Pd5InGe (P4/mmm) by r²SCAN -> nearest neighbours (Pd–Ge) 2.50 Å, nearest neighbours (Pd–In) 2.84 Å, nearest neighbours (Pd–Pd) 2.84 Å
Ca2PaScBi4 (P2/m) by r²SCAN+rVV10 -> distance to the next valence band 0.00 eV
SrMgAu2 (Pnma) by r²SCAN -> electrons per atom (filled shells, Au 5d) 9.8, band centre from the Fermi level (filled shells, Au 5d) -4.81 eV
PdAgGa3 (C2/m) by r²SCAN -> interband ε2 (3 eV) 12, interband ε2 (5 eV) 5.6
Li3SbS3 (Pna21) by r²SCAN -> volume 19.7 Å³/atom
Sc3Cu4Si2 (P-62m) by r²SCAN -> mean interband ε2 from 800 to 2500 nm 20
LaCr2CmO6 (Pmc21) by r²SCAN+U -> electron effective mass 1.20 m_e
MgNi4P3 (P4/mmm) by r²SCAN -> unscreened plasma energy of free electrons 4.84 eV, least unscreened plasma energy over polarisations 3.90 eV, lowest plasmon 20.73 eV, plasmonic quality −ε1/ε2 at 633 nm 0.22, sunlight absorbed by an opaque piece 44 %, daylight through a 10 nm film 47 %
Hf6CuAl2 (P-62m) by r²SCAN -> states at the Fermi level per eV per atom of its element (Hf 5d) 0.86, states at the Fermi level per eV per atom of its element (Cu 3d) 0.11, states at the Fermi level per eV per atom of its element (Al 3p) 0.22
V5MoCr4 (P4/mmm) by r²SCAN -> elastic constant (C11) 293 GPa, elastic constant (C12) 60.8 GPa, elastic constant (C13) 78.1 GPa, elastic constant (C33) 286 GPa, elastic constant (C44) 42.1 GPa, elastic constant (C66) 51.5 GPa
Cs3AgCo2Br8 (P-3m1) by r²SCAN+U+rVV10 -> electron mass (in the ab plane) 4.4 m_e, electron mass (along c) 16 m_e
Cs3YU2Te6 (C2/m) by r²SCAN+rVV10 -> hole mass (along a) 5.1 m_e, hole mass (along b) 5.2 m_e